At the RPBE//rev-vdW-DF2 level, the dissociation of BHN(C(CH3)(NCH3))(CH3)* into BN(C(CH3)(NCH3))(CH3)* and H* on Ru(10-15) (remark: not checked against measurements; a bond is so stretched that an adsorbate may be little more than its pieces) shows a reaction energy relative to isolated adsorbed species, without coadsorbate interactions of -0.54 eV.